{"formula": "transition state 1 in the aqueous-phase W–O scission of the WO3 model cluster WO2(OH)-OWO2OH by NH3", "case": "3 further explicit waters, etchant at 1 mol/L, a path on which the metal first binds the new group; at this point: W-N forms", "xc": "ωB97M-V/SMD//B3LYP-D4", "W-O Wiberg bond order (bond to the leaving group)": 0.90, "intrinsic atomic orbital charge on the central W [e]": 2.09, "intrinsic atomic orbital charge on the leaving O [e]": -0.83, "W-N Wiberg bond order (forming bond)": 0.09}